First-principles data

RhO(CH2CHCH2) adsorbed on Rh(211) / RPBE//rev-vdW-DF2 (remark: the same calculation in rev-vdW-DF2 missed its lab check) / formation energy (against Rh(s), CH4(g), H2O(g) and H2(g)) 3.61 eV
cyclo[CH(SiI)CHCHCHCH] adsorbed on Si-terminated NiSi2(111) / r2SCAN+rVV10//rev-vdW-DF2 (remark: the same calculation in rev-vdW-DF2 missed its lab check) / formation energy (against HI(g), SiH4(g), CH4(g) and H2(g)) 4.49 eV